Task: estimate the RPBE result for Cl diffusion along the coincidence interface of Cu(001) with TiN(001) (13:9 coincidence cell, rotation angle 33.7°, TiN strained by 1.5% and 1.5%) (remark: the same calculation in r2SCAN missed its lab check; an idealized interface; may depend on the cell's width).
Answer: E$_{m}$ of the Cl interstitial/interstitialcy along [110] 1.00 eV and E$_{m}$ of the Cl interstitial/interstitialcy along [$\bar{1}$10] 1.00 eV

Q: What does PBEsol give for Cl diffusion along the coherent interface of Ir(111) with Ru(0001) (matched at 1:1 surface cells, rotated by 0°, Ru strained by 0.5% and 0.5%) (remark: the same calculation in r2SCAN missed its lab check; an idealized interface; the defect probably lies lower away from the interface)?
A: The E$_{m}$ of the Cl interstitial/interstitialcy along [$\bar{1}$01] is 1.07 eV and the E$_{m}$ of the Cl interstitial/interstitialcy along [1$\bar{2}$1] is 1.07 eV.